Relaxed structures from a DFT study of these cases:
- RuO4 adsorbed on a full inhibitor layer of (dimethylamino)dimethyl(octyl)silane (bound by SiMe2(nOct)(NMe2) + H* → SiC10H23* + C2H7N; 2.8 per nm²) on amorphous SiO2 with 4.1 OH per nm²
- the reaction [C10H22Si]H* + RuO4 → [C10H22Si]ORuO2(OH)* at a full inhibitor layer of (dimethylamino)dimethyl(octyl)silane (bound by SiMe2(nOct)(NMe2) + H* → SiC10H23* + C2H7N; 2.8 per nm²) on amorphous SiO2 with 4.1 OH per nm²
- the reaction O-H* + RuO4 → O-RuO3(OH)* at a full inhibitor layer of (dimethylamino)dimethyl(octyl)silane (bound by SiMe2(nOct)(NMe2) + H* → SiC10H23* + C2H7N; 2.8 per nm²) on amorphous SiO2 with 4.1 OH per nm²
- RuO4 adsorbed on a full inhibitor layer of (dimethylamino)dimethyl(octyl)silane (bound by SiMe2(nOct)(NMe2) + H* → SiC10H23* + C2H7N; 2.8 per nm²), less one molecule per cell, on amorphous SiO2 with 4.1 OH per nm²
- the reaction [C10H22Si]H* + RuO4 → [C10H22Si]ORuO2(OH)* at a full inhibitor layer of (dimethylamino)dimethyl(octyl)silane (bound by SiMe2(nOct)(NMe2) + H* → SiC10H23* + C2H7N; 2.8 per nm²), less one molecule per cell, on amorphous SiO2 with 4.1 OH per nm²
- the reaction O-H* + RuO4 → O-RuO3(OH)* at a full inhibitor layer of (dimethylamino)dimethyl(octyl)silane (bound by SiMe2(nOct)(NMe2) + H* → SiC10H23* + C2H7N; 2.8 per nm²), less one molecule per cell, on amorphous SiO2 with 4.1 OH per nm²

They can include metastable forms and reference structures, such as a clean host or a free molecule. Learned potentials proposed many of the starting structures, and made any amorphous part.

A slab (C30H78O64RuSi32), relaxed in r2SCAN+rVV10 with the first 34 atoms held:
205
Lattice="12.0481 0 0 -0.1842 12.0409 0 0 0 32.5" pbc="T T F"
H 6.495 8.504 6
H 1.397 2.37 6.221
H 5.891 4.253 6.189
H 11.44 11.547 6.236
O 0.269 11.591 6.618
O 0.771 2.226 6.933
O 8.161 3.645 7.092
H 10.633 4.226 7.212
Si 6.606 3.958 7.436
Si 6.571 8.685 7.449
Si 0.771 0.764 7.654
O 7.192 10.182 7.744
H 2.94 4.14 7.884
Si 9.444 3.98 8.027
O 5.941 2.668 8.148
O 7.549 7.546 8.092
O 5.076 8.57 8.086
O 2.237 0.405 8.21
O 6.488 5.182 8.481
O 9.145 0.083 8.704
O 11.695 0.874 8.784
O 9.067 5.368 8.81
O 3.884 10.753 8.875
O 9.703 2.679 8.951
Si 7.654 6.183 8.968
Si 7.948 10.878 9.001
Si 3.326 0.06 9.347
Si 10.2 1.178 9.301
Si 4.285 9.267 9.312
O 8.806 9.659 9.647
O 2.968 8.441 9.835
O 6.863 11.426 10.101
O 5.329 9.28 10.562
O 2.308 11.819 10.685
Si 3 4.291 9.332
O 2.988 5.886 9.47
O 4.473 1.163 9.662
Si 5.362 2.517 9.667
O 4.373 3.743 9.989
O 1.788 3.584 10.15
O 7.314 6.435 10.531
Si 2.843 7.023 10.577
O 6.535 2.636 10.799
O 10.328 1.085 10.91
Si 9.205 9.473 11.21
O 1.402 6.809 11.295
O 10.697 9.989 11.468
O 11.728 3.241 11.589
O 4.137 7.021 11.572
Si 1.295 3.308 11.673
O 9.008 7.96 11.717
Si 7.1 11.463 11.708
O 9.048 3.148 11.819
Si 4.962 8.396 11.906
Si 10.456 2.322 11.964
Si 7.597 2.435 12.01
Si 7.664 7.086 11.962
Si 1.991 0.294 12.126
O 7.898 0.854 12.089
O 8.193 10.36 12.09
O 1.971 1.925 12.22
O 0.304 11.823 12.326
O 6.405 7.985 12.505
O 1.697 4.581 12.627
O 5.842 11.229 12.699
Si 1.163 6.121 12.751
O 3.95 9.238 12.842
Si 11.422 10.595 12.777
O 7.975 6.014 13.121
O 0.269 9.357 13.317
O 2.715 11.612 13.258
O 11.707 6.137 13.363
O 10.733 1.792 13.463
O 7.092 2.798 13.516
O 1.947 7.162 13.742
O 10.36 11.223 13.839
Si 3.335 10.271 13.926
Si 1.149 8.468 14.348
Si 5.924 11.229 14.348
Si 10.276 0.651 14.522
Si 8.307 6.252 14.7
O 6.182 0.71 14.844
O 8.729 1.012 14.849
Si 7.333 1.824 14.813
H 7.172 9.405 14.83
Si 11.272 6.537 14.907
O 9.733 6.998 14.86
O 2.285 9.478 14.878
O 7.155 10.367 14.917
O 4.515 10.705 14.912
H 4.353 5.847 15.124
H 2.306 4.102 15.157
H 1.157 2.781 15.414
O 7.161 7.187 15.353
O 0.104 7.835 15.406
H 7.735 4.217 15.528
O 8.485 4.843 15.468
H 5.441 4.592 15.739
O 11.094 0.711 15.908
C 1.746 3.555 15.917
O 11.542 5.324 15.908
C 4.919 5.517 16.001
H 10.101 9.629 15.955
O 7.127 2.781 16.102
H 4.377 8.617 16.183
H 1.162 11.076 16.352
H 2.475 3.048 16.557
Si 6.071 6.857 16.586
H 8.787 10.604 16.612
H 4.2 5.263 16.784
C 9.802 10.246 16.804
Si 0.625 4.648 16.923
C 5.162 8.434 16.916
H 5.838 9.29 16.899
H 8.77 3.675 17.049
H 2.24 6.513 17.126
Si 10.973 11.639 17.169
C 0.678 11.012 17.332
H 8.845 7.399 17.504
H 0.61 9.936 17.546
H 3.435 11.011 17.517
O 6.91 0.701 17.581
H 11.159 2.861 17.633
H 9.763 9.599 17.682
C 1.575 5.989 17.824
H 4.687 8.417 17.896
O 8.657 3.313 17.951
H 7.468 5.351 17.952
H 1.907 0.69 18.144
Ru 7.054 2.307 18.064
C 7.054 6.352 18.092
O 5.572 3.092 18.153
C 11.744 3.622 18.151
H 0.871 6.747 18.19
C 8.199 7.324 18.386
C 1.576 11.67 18.384
H 7.8 8.335 18.543
C 2.929 10.977 18.49
H 9.602 0.772 18.727
H 2.987 4.564 18.671
H 2.757 9.911 18.697
H 5.654 10.807 18.671
C 10.612 0.361 18.779
H 0.389 3.108 18.822
H 11.061 4.215 18.762
H 10.841 7.89 18.846
H 3.981 6.841 18.865
C 2.387 5.424 19
H 6.378 6.282 18.953
H 11.271 1.143 19.151
H 4.237 0.564 19.349
H 9.429 5.913 19.446
H 1.085 11.645 19.364
H 10.41 11.6 19.524
C 3.32 6.444 19.64
C 9.062 6.938 19.582
H 7.941 10.787 19.649
C 3.85 11.546 19.562
O 7.521 2.16 19.683
C 5.163 10.78 19.651
H 1.703 5.032 19.762
C 10.237 7.889 19.764
H 9.853 8.913 19.871
H 4.945 9.724 19.851
H 2.735 7.298 20.001
H 0.78 8.607 20.136
H 4.789 5.062 20.376
H 8.449 6.924 20.492
H 3.343 11.524 20.535
H 6.474 0.328 20.585
H 5.621 7.473 20.621
C 7.491 10.587 20.629
H 7.328 9.503 20.669
C 6.138 11.284 20.704
C 4.174 5.884 20.769
H 11.546 6.562 20.844
C 11.134 7.575 20.951
C 0.231 8.574 21.085
H 11.862 9.581 21.225
C 5.08 6.931 21.409
H 3.532 5.437 21.538
H 8.837 0.036 21.69
H 9.4 10.478 21.67
C 8.445 11.005 21.737
H 5.708 11.151 21.705
H 6.719 5.618 21.853
H 10.529 7.567 21.865
H 4.463 7.684 21.917
H 1.626 7.272 22.08
C 1.203 8.274 22.223
H 2.045 8.971 22.163
H 7.463 7.993 22.259
C 6.09 6.345 22.385
H 8.018 10.789 22.72
C 6.983 7.393 23.039
H 5.565 5.776 23.163
H 8.698 6.111 23.367
H 6.362 8.089 23.614
C 0.57 8.366 23.607
H 11.841 7.612 23.745
H 0.111 9.346 23.76
C 8.051 6.784 23.937
H 8.683 7.552 24.388
H 1.313 8.219 24.392
H 7.603 6.202 24.745

A slab (C30H78O60Si32), relaxed in r2SCAN+rVV10 with the first 34 atoms held:
200
Lattice="12.0481 0 0 -0.1842 12.0409 0 0 0 32.5" pbc="T T F"
H 6.495 8.504 6
H 1.397 2.37 6.221
H 5.891 4.253 6.189
H 11.44 11.547 6.236
O 0.269 11.591 6.618
O 0.771 2.226 6.933
O 8.161 3.645 7.092
H 10.633 4.226 7.212
Si 6.606 3.958 7.436
Si 6.571 8.685 7.449
Si 0.771 0.764 7.654
O 7.192 10.182 7.744
H 2.94 4.14 7.884
Si 9.444 3.98 8.027
O 5.941 2.668 8.148
O 7.549 7.546 8.092
O 5.076 8.57 8.086
O 2.237 0.405 8.21
O 6.488 5.182 8.481
O 9.145 0.083 8.704
O 11.695 0.874 8.784
O 9.067 5.368 8.81
O 3.884 10.753 8.875
O 9.703 2.679 8.951
Si 7.654 6.183 8.968
Si 7.948 10.878 9.001
Si 3.326 0.06 9.347
Si 10.2 1.178 9.301
Si 4.285 9.267 9.312
O 8.806 9.659 9.647
O 2.968 8.441 9.835
O 6.863 11.426 10.101
O 5.329 9.28 10.562
O 2.308 11.819 10.685
Si 3.01 4.302 9.333
O 3.016 5.897 9.476
O 4.47 1.164 9.659
Si 5.361 2.516 9.665
O 4.376 3.745 9.987
O 1.797 3.616 10.165
O 7.305 6.468 10.514
Si 2.854 7.028 10.586
O 6.525 2.632 10.799
O 10.349 1.095 10.901
Si 9.184 9.473 11.217
O 1.416 6.803 11.303
O 10.674 10.003 11.456
O 11.726 3.276 11.559
O 4.131 7.044 11.6
Si 1.292 3.321 11.678
Si 7.097 11.5 11.708
O 9.041 3.171 11.756
O 9.003 7.964 11.75
Si 10.45 2.357 11.925
Si 4.978 8.408 11.924
O 7.961 0.87 12.023
Si 7.606 2.442 11.995
Si 7.665 7.067 11.961
Si 2.003 0.303 12.129
O 8.159 10.356 12.107
O 1.973 1.937 12.218
O 0.306 11.849 12.308
O 6.413 7.957 12.52
O 1.671 4.58 12.667
Si 11.44 10.608 12.738
O 5.857 11.359 12.739
Si 1.152 6.126 12.757
O 3.999 9.274 12.873
O 7.964 5.894 13.012
O 0.332 9.383 13.226
O 11.672 6.175 13.318
O 2.722 11.619 13.268
O 10.751 1.799 13.402
O 7.098 2.777 13.499
O 1.915 7.161 13.773
O 10.38 11.2 13.829
Si 3.366 10.295 13.964
Si 1.14 8.505 14.318
H 7.929 10.317 14.381
Si 5.938 11.341 14.397
Si 10.296 0.664 14.453
O 9.384 4.196 14.46
Si 8.573 5.607 14.48
O 8.731 0.923 14.74
H 4.939 7.413 14.743
Si 7.412 1.875 14.844
Si 11.235 6.573 14.856
O 9.632 6.794 14.874
O 2.283 9.492 14.884
O 7.121 10.362 14.903
O 6.206 0.802 14.967
H 10.162 4.134 15.03
H 4.568 4.442 14.983
O 4.541 10.759 14.951
O -0.018 7.931 15.309
O 7.392 5.491 15.558
H 6.197 8.291 15.623
C 5.4 7.553 15.724
O 11.151 0.809 15.799
H 1.972 3.618 15.773
O 11.619 5.369 15.854
H 7.555 3.72 16.05
C 4.709 4.615 16.055
O 7.431 2.768 16.18
H 10.481 9.726 16.161
H 1.413 11.919 16.287
Si 5.991 5.92 16.366
H 4.635 7.981 16.377
H 4.945 3.659 16.527
H 3.755 4.964 16.457
H 0.75 2.634 16.575
C 1.442 3.47 16.716
H 2.187 6.718 16.746
H 9.115 10.583 16.891
C 10.18 10.355 17
H 3.57 0.876 17.184
Si 0.495 4.991 17.2
C 0.998 11.561 17.238
Si 11.203 11.9 17.154
H 1.198 10.484 17.253
H 2.179 3.178 17.468
C 1.527 6.503 17.598
H 8.277 7.091 17.575
H 0.819 7.342 17.626
H 10.296 9.761 17.909
H 3.71 11.428 18.045
C 3.419 0.371 18.147
H 5.741 1.897 18.055
C 6.534 5.946 18.149
H 3.583 8.119 18.167
H 10.548 3.987 18.276
C 1.925 0.208 18.39
H 9.728 1.119 18.427
H 6.968 4.957 18.357
C 7.573 7.038 18.417
H 7.079 8.017 18.445
C 10.772 0.848 18.601
H 1.504 1.204 18.569
C 11.35 4.661 18.588
H 11.335 1.77 18.754
H 5.676 6.044 18.822
H 10.894 5.595 18.923
H 3.116 5.737 18.868
C 2.351 6.523 18.89
H 10.095 7.837 18.873
H 6.092 0.437 18.951
C 5.581 1.406 19.021
H 7.986 2.773 19.025
C 3.024 7.883 19.081
C 4.096 1.172 19.248
H 2.249 8.657 19.155
H 3.59 2.143 19.347
H 5.204 9.432 19.255
H 1.576 11.692 19.322
H 10.819 0.27 19.528
H 11.847 4.209 19.452
H 8.831 5.841 19.682
C 8.391 6.845 19.689
H 1.711 6.303 19.754
C 9.492 7.889 19.79
H 9.04 8.89 19.785
H 8.145 1.316 19.98
C 7.734 2.332 19.997
H 0.013 8.701 19.975
C 6.222 2.237 20.125
H 5.787 3.246 20.123
H 7.131 10.659 20.133
H 3.953 0.664 20.212
C 4.75 9.31 20.247
H 4.684 7.164 20.251
C 3.971 7.998 20.268
H 4.056 10.153 20.362
H 7.74 6.883 20.571
C 11.533 8.814 20.93
H 11.081 9.816 20.91
H 9.466 3.206 20.981
H 10.868 6.766 21.014
C 10.422 7.769 20.988
H 5.971 1.805 21.103
C 8.386 3.123 21.121
C 6.719 10.64 21.149
H 7.978 4.135 21.176
H 3.415 7.902 21.208
H 6.482 8.508 21.23
H 6.095 11.536 21.236
C 5.847 9.399 21.301
H 9.845 7.87 21.913
H 1.321 9.426 21.862
H 8.473 11.593 22.016
H 8.209 2.644 22.087
H 0.927 7.736 22.107
C 0.492 8.742 22.074
H 8.507 9.829 22.069
C 7.856 10.702 22.16
H 5.404 9.378 22.305
H 7.476 10.722 23.184
C -0.109 9.09 23.432
H 11.493 10.088 23.414
H 11.157 8.385 23.72
H 0.649 9.078 24.216

A slab (C30H78O64RuSi32), relaxed in r2SCAN+rVV10 with the first 34 atoms held:
205
Lattice="12.0481 0 0 -0.1842 12.0409 0 0 0 32.5" pbc="T T F"
H 6.495 8.504 6
H 1.397 2.37 6.221
H 5.891 4.253 6.189
H 11.44 11.547 6.236
O 0.269 11.591 6.618
O 0.771 2.226 6.933
O 8.161 3.645 7.092
H 10.633 4.226 7.212
Si 6.606 3.958 7.436
Si 6.571 8.685 7.449
Si 0.771 0.764 7.654
O 7.192 10.182 7.744
H 2.94 4.14 7.884
Si 9.444 3.98 8.027
O 5.941 2.668 8.148
O 7.549 7.546 8.092
O 5.076 8.57 8.086
O 2.237 0.405 8.21
O 6.488 5.182 8.481
O 9.145 0.083 8.704
O 11.695 0.874 8.784
O 9.067 5.368 8.81
O 3.884 10.753 8.875
O 9.703 2.679 8.951
Si 7.654 6.183 8.968
Si 7.948 10.878 9.001
Si 3.326 0.06 9.347
Si 10.2 1.178 9.301
Si 4.285 9.267 9.312
O 8.806 9.659 9.647
O 2.968 8.441 9.835
O 6.863 11.426 10.101
O 5.329 9.28 10.562
O 2.308 11.819 10.685
Si 3.02 4.298 9.331
O 3.052 5.895 9.456
O 4.475 1.159 9.66
Si 5.369 2.51 9.668
O 4.381 3.735 9.994
O 1.799 3.627 10.163
O 7.293 6.467 10.51
Si 2.866 7.02 10.567
O 6.537 2.618 10.8
O 10.34 1.091 10.903
Si 9.172 9.467 11.219
O 1.416 6.787 11.252
O 10.655 10.011 11.466
O 11.724 3.258 11.555
O 4.131 7.04 11.595
Si 1.288 3.321 11.672
O 8.995 7.957 11.744
Si 7.091 11.499 11.709
O 9.044 3.167 11.798
Si 10.451 2.343 11.937
Si 4.979 8.401 11.922
O 7.969 0.86 12.042
Si 7.605 2.433 12.012
Si 7.659 7.055 11.959
Si 1.99 0.305 12.123
O 8.136 10.339 12.111
O 1.974 1.939 12.212
O 0.287 11.867 12.299
O 6.409 7.946 12.529
O 1.648 4.586 12.659
Si 1.132 6.133 12.709
Si 11.423 10.626 12.742
O 5.844 11.371 12.734
O 4.009 9.272 12.875
O 7.969 5.873 12.997
O 11.637 6.227 13.218
O 0.328 9.41 13.224
O 2.698 11.61 13.262
O 10.743 1.808 13.426
O 7.078 2.76 13.508
O 1.9 7.162 13.723
O 10.36 11.214 13.834
Si 3.357 10.294 13.953
Si 1.136 8.499 14.289
H 7.848 10.196 14.286
Si 5.927 11.338 14.391
Si 10.293 0.669 14.485
Si 8.441 5.771 14.545
H 4.293 5.287 14.679
O 8.742 0.987 14.804
O 9.102 4.3 14.834
Si 11.199 6.603 14.761
O 9.613 6.888 14.793
Si 7.381 1.88 14.868
O 2.287 9.468 14.868
O 7.114 10.365 14.887
O 4.518 10.779 14.944
O 6.196 0.788 14.988
H 10.023 4.316 15.144
H 5.164 8.147 15.215
O -0.017 7.915 15.275
O 7.217 6.004 15.516
H 4.873 3.958 15.702
C 4.546 5 15.704
O 11.539 5.333 15.685
O 11.177 0.776 15.813
H 1.98 3.686 15.792
H 0.611 2.653 16.205
O 7.281 2.784 16.204
H 7.876 3.545 16.159
H 3.638 5.062 16.307
C 5.269 7.895 16.272
H 1.8 0.539 16.399
Si 5.831 6.133 16.415
H 10.723 9.736 16.359
C 1.286 3.421 16.593
H 1.543 10.846 16.568
H 4.298 8.058 16.745
H 5.984 8.602 16.696
H 1.867 6.728 16.873
Si 0.271 4.883 17.102
C 1.277 11.779 17.07
C 10.53 10.365 17.23
Si 11.464 11.975 17.176
H 9.451 10.542 17.281
H 1.862 2.994 17.414
H 3.751 1.079 17.524
H 4.017 11.439 17.632
C 1.217 6.385 17.69
H 0.477 7.187 17.822
H 10.312 3.665 17.877
H 8.185 6.808 17.969
H 6.735 4.652 18.119
H 10.813 9.791 18.118
C 3.694 0.201 18.18
C 6.345 5.679 18.151
H 6.007 1.558 18.346
H 4.631 2.707 18.285
C 10.94 4.467 18.274
H 10.311 5.349 18.417
C 2.039 11.893 18.398
H 3.136 8.053 18.528
C 11.201 0.975 18.642
H 10.17 1.317 18.557
O 4.068 3.44 18.58
H 11.845 1.85 18.737
C 7.41 6.619 18.725
H 2.872 5.548 18.783
H 5.473 5.632 18.81
H 6.965 7.599 18.941
H 6.277 12.017 18.884
H 1.774 0.624 19.027
C 2.054 6.255 18.963
H 1.963 10.958 18.964
C 5.926 0.878 19.206
H 8.238 2.298 19.256
H 11.303 4.146 19.253
C 2.651 7.59 19.397
C 4.479 0.456 19.462
H 11.287 0.405 19.571
H 9.878 7.204 19.597
H 1.842 8.274 19.686
H 8.474 5.075 19.761
H 1.454 5.839 19.781
H 4.826 9.142 19.819
H 8.565 0.715 19.936
O 1.585 3.052 19.969
C 8.089 6.079 19.978
H 4.319 11.564 20.043
C 8.112 1.688 20.159
Ru 3.25 3.095 20.232
H 4.403 6.708 20.278
O 3.784 1.31 20.391
C 6.627 1.487 20.413
C 9.238 6.958 20.456
C 3.668 7.483 20.525
H 6.173 2.45 20.669
H 7.349 5.949 20.778
H 8.848 7.92 20.815
C 4.401 8.795 20.772
H 11.8 7.49 20.994
H 6.71 10.29 21.001
H 9.904 2.469 21.105
H 3.68 9.563 21.083
H 10.429 5.324 21.166
H 6.483 0.843 21.288
C 8.843 2.337 21.325
O 4.076 3.995 21.383
H 3.178 7.145 21.445
C 10.095 6.304 21.531
H 6.212 7.902 21.507
H 8.423 3.319 21.552
C 5.516 8.697 21.804
C 11.318 7.133 21.913
C 6.285 10.001 21.971
H 0.689 5.536 22.147
H 8.76 1.725 22.227
H 5.585 10.797 22.247
H 9.48 6.103 22.415
H 10.998 8.03 22.457
C 0.3 6.37 22.744
H 5.098 8.39 22.77
H 8.108 9.125 22.756
H 1.153 7.026 22.944
C 7.394 9.913 23.01
H 7.948 10.851 23.09
H 11.022 5.089 23.899
H 6.988 9.681 23.997
C 11.803 5.835 24.062
H 0.542 5.362 24.651
H 11.372 6.639 24.664

A slab (C30H78O64RuSi32), relaxed in r2SCAN+rVV10 with the first 34 atoms held:
205
Lattice="12.0481 0 0 -0.1842 12.0409 0 0 0 32.5" pbc="T T F"
H 6.495 8.504 6
H 1.397 2.37 6.221
H 5.891 4.253 6.189
H 11.44 11.547 6.236
O 0.269 11.591 6.618
O 0.771 2.226 6.933
O 8.161 3.645 7.092
H 10.633 4.226 7.212
Si 6.606 3.958 7.436
Si 6.571 8.685 7.449
Si 0.771 0.764 7.654
O 7.192 10.182 7.744
H 2.94 4.14 7.884
Si 9.444 3.98 8.027
O 5.941 2.668 8.148
O 7.549 7.546 8.092
O 5.076 8.57 8.086
O 2.237 0.405 8.21
O 6.488 5.182 8.481
O 9.145 0.083 8.704
O 11.695 0.874 8.784
O 9.067 5.368 8.81
O 3.884 10.753 8.875
O 9.703 2.679 8.951
Si 7.654 6.183 8.968
Si 7.948 10.878 9.001
Si 3.326 0.06 9.347
Si 10.2 1.178 9.301
Si 4.285 9.267 9.312
O 8.806 9.659 9.647
O 2.968 8.441 9.835
O 6.863 11.426 10.101
O 5.329 9.28 10.562
O 2.308 11.819 10.685
Si 3.009 4.295 9.33
O 3.033 5.892 9.443
O 4.475 1.16 9.661
Si 5.362 2.514 9.665
O 4.372 3.736 9.992
O 1.79 3.615 10.161
O 7.305 6.441 10.527
Si 2.864 7.014 10.559
O 6.53 2.633 10.801
O 10.317 1.085 10.909
O 1.418 6.784 11.249
Si 9.203 9.465 11.21
O 10.694 9.987 11.461
O 11.72 3.237 11.567
O 4.147 7.018 11.567
Si 1.286 3.314 11.675
O 9.002 7.954 11.719
Si 7.102 11.463 11.711
O 9.034 3.154 11.822
Si 4.965 8.395 11.906
Si 10.445 2.329 11.953
Si 7.587 2.434 12.013
Si 7.657 7.08 11.964
Si 1.994 0.297 12.128
O 7.899 0.855 12.084
O 8.193 10.357 12.092
O 1.973 1.931 12.216
O 0.3 11.842 12.315
O 6.407 7.994 12.511
O 1.654 4.581 12.65
Si 1.14 6.133 12.71
O 5.861 11.235 12.729
O 3.946 9.239 12.832
Si 11.425 10.607 12.759
O 7.937 5.989 13.109
O 11.657 6.23 13.235
O 0.297 9.387 13.291
O 2.713 11.606 13.265
O 10.722 1.8 13.448
O 7.063 2.78 13.519
O 1.931 7.16 13.708
O 10.359 11.225 13.825
Si 3.338 10.261 13.93
Si 1.145 8.467 14.321
Si 5.938 11.219 14.378
Si 10.262 0.655 14.496
Si 8.296 6.197 14.69
O 8.713 1 14.822
Si 7.323 1.813 14.807
Si 11.216 6.576 14.788
O 9.681 7.049 14.776
H 7.231 9.421 14.796
O 6.183 0.69 14.92
O 2.288 9.458 14.881
O 4.528 10.668 14.92
O 7.176 10.37 14.963
H 4.221 5.897 15.292
O 0.069 7.838 15.347
O 8.626 4.812 15.419
O 7.122 7.062 15.392
H 2.103 3.848 15.473
H 0.872 2.588 15.634
O 11.515 5.306 15.691
H 7.968 4.188 15.768
H 5.297 4.574 15.765
O 11.07 0.745 15.878
H 10.514 9.659 15.917
O 7.149 2.787 16.111
C 4.829 5.498 16.111
C 1.432 3.351 16.179
H 1.371 11.204 16.194
H 4.378 8.574 16.503
Si 6.082 6.76 16.662
H 2.05 2.848 16.925
Si 0.278 4.596 16.937
H 4.151 5.238 16.929
H 5.958 9.21 16.946
C 10.282 10.15 16.86
H 9.203 10.338 16.876
H 7.088 2.365 16.97
H 1.527 0.631 17.131
H 1.932 6.389 17.137
C 5.272 8.375 17.096
C 1.023 11.621 17.143
Si 11.214 11.734 17.133
H 3.684 10.929 17.447
H 10.518 3.03 17.524
H 8.952 7.149 17.61
H 10.506 9.443 17.662
C 1.262 5.899 17.857
C 10.999 3.875 18.021
H 7.498 5.186 17.986
C 7.093 6.193 18.137
H 4.979 8.377 18.148
H 10.238 4.643 18.184
H 0.591 6.687 18.22
H 1.599 9.825 18.214
C 1.716 10.912 18.308
H 3.481 0.319 18.365
C 8.232 7.173 18.438
C 3.198 11.264 18.371
H 7.847 8.202 18.456
H 5.869 10.868 18.606
C 10.814 0.42 18.747
H 9.767 0.73 18.702
H 2.712 4.509 18.66
H 3.596 6.851 18.908
H 11.409 1.281 19.05
H 11.364 3.544 18.994
C 2.086 5.337 19.018
H 6.416 6.126 18.999
H 10.818 7.739 19.013
H 1.238 11.18 19.261
O 1.734 2.067 19.364
H 10.71 11.701 19.531
H 5.623 0.214 19.591
H 3.896 9.614 19.574
C 3.957 10.709 19.569
C 5.413 11.157 19.561
C 2.986 6.37 19.683
C 8.979 6.922 19.744
H 8.153 10.793 19.712
H 1.419 4.902 19.775
H 9.323 5.882 19.784
H 9.806 8.9 19.842
C 10.167 7.864 19.887
H 2.371 7.167 20.118
H 4.525 5.001 20.295
H 0.669 8.626 20.265
H 3.478 11.032 20.504
H 7.874 0.17 20.628
H 8.293 7.05 20.591
H 5.313 7.399 20.614
C 3.902 5.785 20.748
H 6.253 9.517 20.671
C 6.257 10.613 20.703
C 7.695 11.115 20.655
O 3.928 1.739 20.992
Ru 2.247 1.827 20.951
C 11.004 7.688 21.145
H 11.417 6.671 21.174
C 0.098 8.699 21.198
H 11.727 9.715 21.212
C 4.8 6.828 21.399
O 1.596 0.386 21.531
H 3.301 5.287 21.52
H 5.803 10.891 21.663
H 6.496 5.564 21.768
H 8.625 9.553 21.844
C 8.544 10.643 21.827
H 9.557 11.047 21.778
O 1.718 3.112 21.902
H 4.181 7.556 21.939
H 10.365 7.787 22.029
H 1.906 9.197 22.243
C 5.842 6.237 22.338
H 7.091 7.978 22.268
H 1.439 7.512 22.391
C 1.044 8.535 22.384
H 8.106 10.955 22.778
C 6.691 7.298 23.027
H 5.35 5.613 23.093
H 8.508 6.132 23.204
H 6.051 7.914 23.668
C 0.389 8.841 23.726
H -0.016 9.857 23.733
C 7.838 6.716 23.84
H 11.615 8.155 23.938
H 8.431 7.5 24.316
H 1.104 8.761 24.546
H 7.469 6.053 24.626
